First-principles data

Within r2SCAN0, a neutral Te-on-Hg antisite (site 3 of 3) in MgCd3Hg3Te7 (Cm) (42-atom cell) is found to have a calculated largest energy gap near the Fermi level of 1.850 eV and a calculated energy gap between occupied and unoccupied states of 1.850 eV.